* (Sc, Mo) co-doped rutile TiO2 with 2 Sc and 1 Mo on Ti sites in 8 formula units, lowest arrangement found, stress-free, space group Imm2, the ideal rutile cell's axes a ≤ b: r2SCAN+rVV10 (remark: not checked against measurements; undoped rutile TiO2 comes out much too soft; includes local shifts around the defects) mean polar displacement of Ti along a 0.042 Å, mean polar displacement of Ti along b 0.042 Å, mean polar displacement of Ti along c 0.000 Å
* aqueous cleavage of the Sb-O bond of Sb(OH)2-OSb(OH)2 (a cluster model of the native oxide of a III-V compound of Sb) by HF with H3O⁺, 3 further explicit waters, etchant at 1 mol/L, its parts already together, associative path: LC-ωPBE-D3(BJ)/SMD//B3LYP-D4 (remark: this method missed its lab check; no saddle was found, so a constrained structure stands in for it) Gibbs energy of the first transition state relative to the separated reactants (Sb-F forms and H transfer, 25 °C) 19.7 kJ/mol, Gibbs energy of the third transition state relative to the separated reactants (Sb-O breaks, 25 °C) -4.0 kJ/mol